Simulation summary

Compound & Space group & System & Theory & Remark & Result \\
\hline
amorphous HfO$_2$ with 6.7 OH/nm² & - & reaction Hf(NMe2)4 → HfC8H24N4(H)* (in which the surface's O-H bond parts, with what it took from the surface in brackets; Hf(NMe2)4 = tetrakis(dimethylamido)hafnium) at a full inhibitor layer of iodoethane (bound by EtI → C2H5* + I*; 1.7 per nm²), 1.19 nm² cell & optB88-vdW//r²SCAN+rVV10 & not checked against measurements; from a constrained structure, not a true saddle; one patch of a glass that a learned potential made; other bonds change too & transition-state level, with the zero of energy at the separated reactants -1.15 eV; transition-state destabilization by the inhibitor (positive if raised), inhibited minus uninhibited surface at their respective best sites 1.12 eV \\
reaction RuCl2(CO)3(g) + 3/2 O2(g) → Ru(s) + 3 CO2(g) + Cl2(g) & - & - & ωB97M(2) with measured sublimation enthalpies & the same calculation in ωB97M-V missed its lab check & enthalpy of reaction at 298 K -5.43 eV \\
the gas-phase reaction CoCp(CO)(NH3) → CoCp(NH3) + CO & - & - & a collision-limit estimate on ωB97M-V//PBE0-D3(BJ) & not checked against measurements; a ground state's spin is unsure & upper limit of log10 k∞ (k∞ in s⁻¹) at 200 °C 6.6; upper limit of log10 k∞ (k∞ in s⁻¹) at 300 °C 8.4; upper limit of log10 k∞ (k∞ in s⁻¹) at 400 °C 9.7 \\
capacitor at V = 0 (film: wurtzite AlN (0001), both electrodes: TiN (111) with Ti termination) & - & 12 cation planes thick, rock-salt TiN strained to fit the film, abrupt single-domain model & r²SCAN+rVV10 & the same calculation in HSE06 missed its lab check; sensitive to spin & Φ$_n$ (P pointing away from the interface) 2.11 eV; electron Schottky barrier height with polarization pointing toward the interface 2.49 eV; depth of the valence-band maximum below the electrode Fermi level (P away from the interface) 2.82 eV; E$_F$ − E$_V$ at the interface that the polarisation points towards 2.45 eV \\
non-crystalline Ga$_2$O$_3$ & - & Ga atom (neighbours O at 1.89, 1.91, 1.97 and 2.07 Å; H at 1.60 Å; nearest metal Ga at 2.93 Å; 1.6 Å from the defect) at an O vacancy holding two H (charge 0; as two H on metals; the missing O was bonded to 3 Ga; nearest metals Ga at 1.7 Å, Ga at 1.9 Å, Ga at 2.1 Å, Ga at 2.9 Å and Ga at 3.2 Å) & r2SCAN meta-GGA & not checked against measurements; a learned potential made the glass; with the core hole its sign may differ & initial-state Ga 1s core-level binding energy shift relative to the Ga average in the defect-free film 0.40 eV; defect-induced initial-state shift in the Ga 1s binding energy of the same atom 0.40 eV \\
sixth transition state in the aqueous cleavage of the Si-N bond of Si(NH2)(OH)2-NH2 (a cluster model of silicon nitride) by OH⁻ & - & 3 further explicit waters, etchant at 1 mol/L, associative path; at this point: Si-N breaks & ωB97M-V/SMD//B3LYP-D4 & - & Wiberg bond order between the central Si and the leaving N 0.24; IAO net charge q(Si) of the central atom 1.78 e; IAO partial charge of the leaving nitrogen atom -0.79 e \\
Ge & - & complex formed by a substitutional phosphorus dopant and a substitutional phosphorus dopant, in its lowest form at each charge & DD-r²SCAN & the pair may not be bound & relaxation volume in charge state +2 with the Fermi level at the valence band maximum -4.4 Å^3; relaxation volume in charge state +2 with the Fermi level at the conduction band minimum 11.0 Å^3; gradient of formation energy against tensile biaxial strain, (001) plane, charge +2, p-type limit (E$_F$ at VBM) 27 meV/%; dE_f/dε for uniaxial stress ∥ [110] (ε > 0 in tension, q = +2, E$_F$ = E$_{VBM}$, min. over orientations) 13 meV/%; strain coefficient of the formation energy (tension positive) for uniaxial loading along [110] with free lateral relaxation, most positive over orientations, charge +2, Fermi level at E$_V$ 14 meV/% \\
polar orthorhombic (Pca21) HfO$_2$ with Sr on 3.12% of the cation sites and compensating vacancies on 1.56% of the O sites & - & clamped to the polar phase's (111) plane at +3% biaxial strain, in its own lowest orientation, one quasi-random Hf31SrO63 cell & r2SCAN meta-GGA & not checked against measurements & shortest pseudocubic lattice parameter 5.099 Å; intermediate edge length of the pseudocubic cell 5.129 Å; pseudocubic long-axis length 5.341 Å \\
gaseous AlMe2(OtBu) & - & name: (tert-butoxo)dimethylaluminium & binary-encounter-Bethe (BEB) theory on Hartree-Fock orbitals with an ωB97M-V threshold & not checked against measurements & Maxwellian electron-impact ionization rate coefficient at T$_e$ = 2 eV 3.3e-16 m³/s; Maxwellian electron-impact ionization rate coefficient at T$_e$ = 3 eV 3.1e-15 m³/s; Maxwellian electron-impact ionization rate coefficient at T$_e$ = 5 eV 2.3e-14 m³/s; Maxwellian electron-impact ionization rate coefficient at T$_e$ = 10 eV 1.3e-13 m³/s \\
amorphous In-Zn-O with In:Zn = 1:1 & - & In atom (bonded to 5 O; 3.02 Å from the defect) at an O vacancy holding one H (charge +1; as H on metal; the missing O was bonded to 1 In and 3 Zn; nearest metals Zn at 1.9 Å, Zn at 2.0 Å, Zn at 2.1 Å, Zn at 2.7 Å and In at 3.0 Å) & HSE06 on r²SCAN geometries & such values missed their lab check, which had only other elements; a learned potential made the glass; includes a lasting rearrangement of the glass & nuclear quadrupole interaction constant C_Q(¹¹⁵In) 164 MHz \\
bare W(110) & - & reaction Mo(cht)(CO)3 → C10H7MoO3* + H* (by C-H scission; Mo(cht)(CO)3 = tricarbonyl(cycloheptatriene)molybdenum) at a full inhibitor layer of aniline (bound by aniline → C6H6N* + ½ H2; 2.0 per nm²), less one molecule per cell,, 1.48 nm² cell & r²SCAN+rVV10 & - & C–H distance of the forming or breaking bond in the activated complex 1.51 Å; H–W distance of the forming or breaking bond in the activated complex 1.82 Å; C–W distance of the forming or breaking bond in the activated complex 2.25 Å \\
one Ga interstitial in hydrogenated amorphous silicon carbide, a-SiC:H, at 42% H & - & charge 0, mean over cells & r2SCAN meta-GGA & the glass is a bond-switching model & net spin moment at the start of migration 1 μ_B; nearest-neighbour distance of Ga in the initial state of migration 1.83 Å; initial-state strain energy of the glass matrix for migration 4.29 eV \\
aqueous cleavage of the Si-Si bond of SiH(NH2)2-SiH3 (a cluster model of silicon-rich nitride) by OH⁻ & - & 3 further explicit waters, etchant at 1 mol/L, associative path & PBE0-D3(BJ)/SMD//B3LYP-D4 & this method missed its lab check & reactant-complex free energy at 25 °C, referenced to the free reactants 29.9 kJ/mol; Gibbs energy of activation Δ‡G for TS1 measured from the isolated reactants (formation of the Si-O bond, 25 °C) 46.0 kJ/mol; free-energy difference at 25 °C (first intermediate, an adduct, minus separated reactants) 19.4 kJ/mol; ΔG(TS2, Si–Si cleavage) vs. separated reactants at 25 °C 28.8 kJ/mol; relative Gibbs energy ΔG of INT2 (bond cleaved, incoming group bound to the central atom, 25 °C, separated reactants as zero) -8.5 kJ/mol; relative Gibbs energy of the third transition state (hydrogen transfer, 25 °C, separated reactants = 0) -2.0 kJ/mol \\
ceria (CeO2) & Fm-3m & Ta on Ce's site & DD-RSH-CAM & this charge state isn't settled & nearest-neighbour Ta–O distance, charge state +2 1.90 Å; displacement of Ta from the lattice site in charge state +2 0.30 Å; nearest-neighbour Ta–O distance, charge state +1 1.90 Å; displacement of Ta from the lattice site in charge state +1 0.01 Å; nearest-neighbour Ta–O distance, charge state 0 1.89 Å; displacement of Ta from the lattice site in charge state 0 0.01 Å \\
amorphous In-Ga-Zn-O (In:Ga:Zn = 10:1:1) & - & In atom (with a share of the trapped electrons; neighbours O at 2.16, 2.24, 2.26 and 2.28 Å; nearest metal In at 2.76 Å; 5.26 Å from the defect) at interstitial H (charge -1; as a hydroxyl; nearest metals Zn at 2.5 Å, In at 2.6 Å, In at 2.6 Å, In at 3.0 Å and In at 3.3 Å) & LAK ΔSCF on r²SCAN geometries & not checked against measurements; a learned potential made the glass; it may ionize in a larger cell; metals trap two of the electrons, and in HSE06 such forms are almost never as stable as charge +1; without the cell's charged background, about 0.2 eV higher per unit of positive charge & In 3d core-level shift (CLS) from the mean In binding energy in the pristine film -0.33 eV \\
amorphous In-Ga-Zn oxide (In:Ga:Zn = 4:2:3) & - & Ga atom (bonded to 5 O; 3.78 Å from the defect) at an O vacancy holding one H (charge -1; as H on metal; the missing O was bonded to 2 In and 1 Ga; nearest metals In at 1.9 Å, In at 2.1 Å, Ga at 2.9 Å, In at 3.1 Å and Ga at 3.2 Å) & HSE06 on r²SCAN geometries & such values missed their lab check; a learned potential made the glass; it may ionize in a larger cell; metals trap two of the electrons, and in HSE06 such forms are almost never as stable as charge +1; includes a lasting rearrangement of the glass; the sign means little, as η is near 1 & ⁷¹Ga quadrupole coupling C_Q (eQV_zz/h) -21.3 MHz \\
2H-MoSe$_2$ & P6$_3$/mmc & interstitial magnesium & HSE06 hybrid DFT & a further charge may be stable; a lower state may be missing; this method missed its lab check & highest thermodynamically stable charge state 2 e; lowest stable net charge 0.00 e \\
gaseous CoCl & - & name: cobalt monochloride & ωB97M-V//ωB97X-D3(BJ) & - & ground-state multiplicity 3 \\
Al(C$_2$H$_5$)I$_2$ adsorbed on an aluminum-terminated γ-TiAl(110) slab & - & - & optB88-vdW//rev-vdW-DF2 & the same calculation in rev-vdW-DF2 missed its lab check on binding energies; some starts fell apart, so it may be short-lived & Gibbs free energy change on adsorption (harmonic) at 200 °C and 10 Pa -0.57 eV; Gibbs free energy change on adsorption (harmonic) at 300 °C and 10 Pa -0.29 eV; Gibbs free energy change on adsorption (harmonic) at 400 °C and 10 Pa -0.01 eV \\
gas-phase reaction SbCl2(NHtBu) → SbCl2 + NHtBu & - & - & a collision-limit estimate on ωB97M(2)//PBE0-D3(BJ) & not checked against measurements & upper limit of log10 k∞ (k∞ in s⁻¹) at 200 °C -10.4; upper limit of log10 k∞ (k∞ in s⁻¹) at 300 °C -5.1; upper limit of log10 k∞ (k∞ in s⁻¹) at 400 °C -1.4 \\
amorphous In-Zn-O with In:Zn = 1:2 & - & H atom (neighbours Zn at 1.76 Å (which has 4 O), Zn at 1.78 Å (3 O); nearest O at 2.35 and 2.64 Å) with the most spin in its sphere at interstitial H (charge 0; as H on metal; nearest metals Zn at 1.8 Å, Zn at 1.8 Å, In at 3.0 Å, In at 3.1 Å and Zn at 3.2 Å) & HSE06 on r²SCAN geometries & a learned potential made the glass; the structure isn't a minimum in HSE06; this form is never the stable one in HSE06 & s-orbital spin population in the atom's PAW sphere 0.219 electrons \\
the reaction RhCp(CO)2(g) + 5/2 O3(g) → Rh(s) + 3/4 CpH(g) + CO2(g) + 9/4 CO(g) + 5/2 O2(g) + 1/4 H2O(g) & - & - & ωB97M-V with measured sublimation enthalpies & this method missed its lab check & enthalpy of reaction at 298 K -9.68 eV \\
clean GaN(10$\bar{1}$0) surface & - & reaction SiH4(g) → SiH3* + H* (dissociative adsorption; SiH3 goes to the N atom and H to the Ga atom) at two bonded surface atoms (bare Ga and bare N), 1.32 nm² cell & transition-state theory on rev-vdW-DF2//r²SCAN+rVV10 & r2SCAN+rVV10 missed its lab check on barriers & log10 of the reaction rate per free site in s⁻¹ from the gas at 1 Torr and 700 °C 3.0; log10 of the reaction rate per free site in s⁻¹ from the gas at 1 Torr and 900 °C 3.0; log10 of the reaction rate per free site in s⁻¹ from the gas at 1 Torr and 1100 °C 3.0; log k (base 10, s⁻¹) referenced to the adsorbed state, T = 700 °C 10.5; log k (base 10, s⁻¹) referenced to the adsorbed state, T = 900 °C 10.7; log k (base 10, s⁻¹) referenced to the adsorbed state, T = 1100 °C 10.8 \\
AlN (wurtzite), Mg content 8.33% and Si content 8.33% of cation sites & - & stress-free, one quasi-random Al40Mg4Si4N48 cell & HSE06 hybrid DFT & not checked against measurements & cell length a 3.110 Å; lattice constant c 4.979 Å \\